## methyl-terminated amorphous SiO2 with residual OH (2.8 Si-CH3 and 1.4 OH per nm²), a model of SiOCH, reaction O-[C3H9Si]* + Al(iBu)3 → O-Al(iBu)2* + [C3H9Si]iBu (Al(iBu)3 = triisobutylaluminium) at a full inhibitor layer of (dimethylamino)trimethylsilane (bound by SiMe3(NMe2) + H* → SiC3H9* + C2H7N; 0.7 per nm²), 1.45 nm² surface unit cell, gas-phase pressure of 10 Pa
transition-state theory on rev-vdW-DF2//r²SCAN+rVV10 results
remark: not checked against measurements; one patch of a glass that a learned potential made; the slab may have a lower form; with estimated vibrations
log10 of the forward rate constant from the adsorbed state (s⁻¹) at 250 °C: -6.8

## F-terminated amorphous HfO2 (6.7 F nm⁻²), MoO2Cl2 adsorbed, 1.19 nm² periodic slab model
transition-state theory on rev-vdW-DF2//r²SCAN+rVV10 results
remark: not checked against measurements; includes a rearrangement of the surface; one patch of a glass that a learned potential made; the slab has a lower form
Arrhenius parameter E_a of molecular desorption at 250 °C: 1.02 eV
decadic logarithm of the molecular desorption rate constant in s⁻¹ at 150 °C: 5.7
decadic logarithm of the molecular desorption rate constant in s⁻¹ at 250 °C: 8.1
decadic logarithm of the molecular desorption rate constant in s⁻¹ at 350 °C: 9.7
decadic logarithm of the molecular desorption rate constant in s⁻¹ at 450 °C: 10.8

## clean W(110) surface, reaction SiMe2(tBu)(NMe2) → C8H20NSi* + H* (by C-H scission; SiMe2(tBu)(NMe2) = (tert-butyl)(dimethylamino)dimethylsilane), 1.13 nm² periodic slab model
r²SCAN+rVV10 results
remark: this method missed its lab check on barriers
E_TS − E_IS, with the adsorbed state as initial state (IS): 0.35 eV
transition-state energy relative to the separated reactants: -0.90 eV

## bare TiN(100), reaction [C4H9S]* + Ru(cymene)(chd) → [C4H9S]Ru(cymene)* + chd (Ru(cymene)(chd) = (1,3-cyclohexadiene)(p-cymene)ruthenium) at a full inhibitor layer of butanethiol (bound by BuSH → C4H9S* + ½ H2; 5.6 per nm²), less one molecule per cell,, 1.78 nm² cell, gas at 10 Pa
transition-state theory on optB88-vdW//r²SCAN+rVV10 results
remark: not checked against measurements; from a constrained structure, not a true saddle; its electronic state is in doubt; the reference layer relaxed to a lower form; with estimated vibrations
k_B T² d ln k/dT for the reaction from the adsorbed state at 250 °C: 4.28 eV
log10 of the forward rate constant from the adsorbed state (s⁻¹) at 250 °C: -28.7
base-10 logarithm of the reactive sticking coefficient, 250 °C: -39.6

## bare Ru(0001), reaction Cu(hfac)2 → C10HCuF12O4* + H* (by C-H scission; Cu(hfac)2 = bis(hexafluoroacetylacetonato)copper), 1.57 nm² cell, gas at 10 Pa
transition-state theory on rev-vdW-DF2//r²SCAN+rVV10 results
remark: this method missed its lab check on sticking probabilities
log10 of the reverse rate constant in s⁻¹ at 250 °C: 0.8
base-10 logarithm of the reactive sticking coefficient, 250 °C: 0.0

## clean Cu(111) surface, reaction [C4H9N]H* + RuO4 → [C4H9N]ORuO2(OH)* at a full inhibitor layer of butylamine (bound by BuNH2 → C4H10N* + ½ H2; 6.1 per nm²), 1.48 nm² surface unit cell, gas-phase pressure of 10 Pa
transition-state theory on rev-vdW-DF2//r²SCAN+rVV10 results
remark: not checked against measurements; an unconfirmed saddle; with estimated vibrations
log10 of the reverse rate constant in s⁻¹ at 250 °C: -0.7

## non-crystalline Si3N4 with areal densities of 4.3 F and 4.3 NH per square nanometre, reaction Mo(PhEt)2 → Mo(PhEt)* + PhEt (Mo(PhEt)2 = bis(ethylbenzene)molybdenum), 1.16 nm² periodic slab model
r²SCAN+rVV10 results
remark: not checked against measurements; a structure isn't fully relaxed; its edge-sharing tetrahedra may be unusually reactive; one patch of a glass that a learned potential made; the slab has a lower form
reaction energy including product desorption, relative to the separated reactants: 1.13 eV

## bare tetragonal W2N(001), of the β-Mo2N type, reaction MoO2Cl2 → MoO2Cl* + Cl* at a full inhibitor layer of (dimethylamino)trimethylsilane (bound by SiMe3(NMe2) → SiC5H14N* + ½ H2; 2.0 per nm²), less one molecule per cell,, 1.46 nm² cell
optB88-vdW//r²SCAN+rVV10 results
remark: not checked against measurements; its electronic state is in doubt; the slab has a lower form
transition-state energy relative to the separated reactants: -4.43 eV
E_TS − E_IS, with the adsorbed state as initial state (IS): 0.74 eV
change in transition-state energy on inhibition, inhibited minus uninhibited, most favourable site on each surface: 1.16 eV
final-state energy with products adsorbed, relative to reactants at infinite separation: -5.41 eV

## clean Pt(111) surface, reaction MoCl5 → MoCl4* + Cl* at a full inhibitor layer of butanethiol (bound by BuSH → C4H9S* + ½ H2; 5.4 per nm²), 1.67 nm² periodic slab model
r²SCAN+rVV10 results
remark: not checked against measurements; an unconfirmed saddle; includes a rearrangement of the surface; the adsorbed precursor is ionized, so this holds only at about one per cell; the inhibitors move aside, over an unknown barrier
E_TS − E_IS, with the adsorbed state as initial state (IS): 2.03 eV

## amorphous Al2O3 film surface with an areal OH density of 7.2/nm², reaction O-[C3H9Si]* + ZnEt2 → O-ZnEt* + [C3H9Si]Et (ZnEt2 = diethylzinc) at a full inhibitor layer of (dimethylamino)trimethylsilane (bound by SiMe3(NMe2) + H* → SiC3H9* + C2H7N; 2.7 per nm²), 1.11 nm² surface unit cell, gas-phase pressure of 10 Pa
transition-state theory on r²SCAN+rVV10 results
remark: not checked against measurements; one patch of a glass that a learned potential made; the slab has a lower form; with estimated vibrations
common logarithm of the net per-site reaction rate in s⁻¹ at 150 °C, competition from other reactions ignored: -15.0
common logarithm of the net per-site reaction rate in s⁻¹ at 250 °C, competition from other reactions ignored: -12.3
common logarithm of the net per-site reaction rate in s⁻¹ at 350 °C, competition from other reactions ignored: -10.4